DD-RSH-CAM with spin-orbit coupling run on ZnBr3Cl (P21/m) finished: calculated DD-RSH-CAM minimum direct gap minus fundamental gap = 0.05 eV